At the GGA-PBEsol level, TaNbCN in #160 (+2% biaxial strain parallel to (0001), zero out-of-plane strain) shows a mean distance to the nearest neighbour of 2.207 Å, a shortest distance from Ta to its first shell of neighbours of 2.180 Å and a longest distance from Ta to its first shell of neighbours of 2.273 Å. According to GGA-PBEsol, tetragonal perovskite BaTiO3 (-1.2% equibiaxial strain in (110)) has a hole mass (harmonic mean over directions) of 1.188 m_e. At the rev-vdW-DF2 level, MoSTe in R3m shows an energy of formation of -0.6 eV per atom. According to GGA-PBEsol, MgPb2S2Se in #44 has a volume of 24 Å³ per atom.